Computed values

At the r2SCAN+D4 level, monoclinic In8TeS2Se5 (space group Pm) shows a V/N of 29.9 Å3/atom.
At the MACE-MPA-0 (machine-learned potential) level, tetragonal Zr4GaB (space group P4/mcc) shows a V/N of 18.6 Å3/atom.